First-principles data

r2SCAN+rVV10 gives the etch step (*O)3SiCl + H2O(g) → (*O)2SiCl(OH) + *OH (H2O breaking the Si-O back bond) on OH-terminated SiO2(101) (α-cristobalite, single silanols, 4.9 OH nm⁻²) (1.63 nm² cell) a barrier ZPE correction (referenced to the adsorbed initial state) of -0.09 eV, a ZPE correction to E_TS (referenced to the separated reactants) of 0.00 eV, a ZPE(adsorbed reactant state) − ZPE(separated reactants) of 0.09 eV and a ΔE_ZPE for forming the product from the separated reactants of 0.10 eV.

r2SCAN+rVV10 gives the reaction Si3H8(g) → Si3H7* + H* (dissociative adsorption) at two bonded surface atoms (bare Si and bare Si) on Si(110) slab with the remaining surface sites capped by H atoms (1.25 nm² cell) a ZPVE correction to ΔE‡ referenced to the adsorbed reactants of -0.01 eV, a ΔZPE‡ relative to the separated reactants of 0.02 eV, a vibrational zero-point contribution to the adsorption energy ΔE_ads in the pre-reaction complex of 0.02 eV and a zero-point correction to the reaction energy (from the separated reactants to the product) of 0.05 eV.